compound; theory; remark; migration energy of the Si–vacancy pair on Ir sites along [11̄0] [eV]; migration energy of the Si–vacancy pair on Ir sites along [112̄] [eV]
Si diffusion along the Σ3 (111)[1-10] symmetric tilt grain boundary in fcc Ir; GGA-PBEsol; the same calculation in r2SCAN missed its lab check; 1.86; 1.86